1. GaMoO4 in I41md, at 600 kelvin: r²SCAN+U phonon frequency below which 50% of the heat is carried for a grain size of 100 nm 105 cm⁻¹, phonon frequency below which 90% of the heat is carried for a grain size of 100 nm 289 cm⁻¹